Simulation summary

Task: estimate the PBEsol result for rhombohedral Pd12Te (space group R-3).
Answer: compression modulus 195 GPa

Q: What does r2SCAN+rVV10 give for orthorhombic RhSrP (space group Pnma)?
A: The compression modulus is 51 GPa.